First-principles data

crystal & space group & theory & remark & heat of formation [eV per atom] & observed \\
\hline
Ti$_2$VB$_6$ & P6/mmm & DFT-LDA & - & -1.03 & - \\
LaSc2InN4 & I4/mmm & DFT (r2SCAN) & - & -1.27 & - \\
KBa$_2$SbO & P4/mmm & DFT (r2SCAN) & - & -1.74 & - \\
Ti2Sn & I4/mmm & PET-OMat-S (machine-learned potential) & - & -0.32 & - \\
BiPO$_4$ & Cmcm & hybrid DFT (HSE06) & - & -2.04 & BiPO4 (monoclinic, P21/c): formation enthalpy -1173 kJ/mol, or -2.026 eV/atom \\
AsSb$_3$Se$_4$Te$_2$ & Pm & DFT-LDA & - & -0.14 & - \\
Cd$_2$HgS$_2$Te & I$\bar{4}$m2 & r2SCAN+rVV10 & - & -0.51 & - \\
RhPtCuAl & Pmmm & RPA@r2SCAN & - & -0.62 & - \\
Ga$_4$Al$_3$N$_7$ & R3m & DFT-LDA & doubtful: it includes the strain energy of another functional's geometry & -1.21 & - \\
MgCa$_2$S$_3$ & Immm & DFT (r2SCAN) & - & -2.18 & - \\
KRbSiF$_2$Cl$_4$ & Cm & SevenNet-0 (machine-learned potential) & - & -2.10 & - \\
BaCaGeBi & Pmmm & r2SCAN+SOC & - & -0.61 & - \\
Sc$_2$SbTe & P$\bar{6}$m2 & rSCAN & - & -1.27 & - \\
Ag2GeTe3 & Imm2 & DFT (PBEsol) & - & -0.02 & - \\
YZr$_2$N$_3$ & P$\bar{3}$m1 & RPA@r2SCAN & - & -1.88 & - \\
Cu$_3$Ag$_3$O$_2$ & P1 & hybrid DFT (HSE06) & - & -0.07 & - \\